First-principles data

clean Si(111)-2×2 with adatoms, band of the bend of SiH bonded to four Si (2 modes per cell) at the reacting site after the step SnH4(g) → SnH3* + H* (at an adatom and the nearest rest atom (bare Si and bare Si)), 1.5 nm² cell | r²SCAN+rVV10 (remark: the product may have lower forms) | lowest harmonic frequency in the band: 571 1/cm | upper end of the band's harmonic frequency range: 577 1/cm